DFT results

rev-vdW-DF2 predicts that F atom adsorbed on the Al-terminated RuAl(100) surface has a ZPE change on adsorption of 0.05 eV, a net Bader charge of the adsorbate of -0.92 e, a work function change upon adsorption at one adsorbate per 1.07 nm² of 0.58 eV and a highest adsorbate normal-mode frequency (harmonic approximation) of 540 cm-1.
transition-state theory on optB88-vdW//r2SCAN+rVV10 predicts that trimethylaluminium adsorbed on a full inhibitor layer of aniline (bound by aniline → C6H6N* + ½ H2; 2.0 per nm²), less one molecule per cell, on clean W(110) (10 Pa gas pressure, 1.48 nm² cell) (remark: not checked against measurements; with estimated vibrations) has a log10 of the equilibrium fractional coverage by the intact molecule at 250 °C, ignoring reactions of 0.0.